Compound	Case	Functional	Remark	net Bader charge of the molybdenum atom in the ground state [e]	q_Bader(Mo) with the core hole (hole charge included) [e]	Initial-state ΔBE(Mo 3d5/2) range across like atoms (max − min) [eV]
bare Mo(110) surface	surface Mo atom (bonded to 10 Mo, and to Cl of the adsorbate; level with the adsorbate-free surface's top heavy atom; one of 6 alike) beside the adsorbed product of the step MoCl5 → MoCl4* + Cl*, adsorbed at a surface density of 0.89 × 10¹⁴ per cm²	r2SCAN on r2SCAN+rVV10 geometries	the product may have lower forms	0.06	-0.36	0.27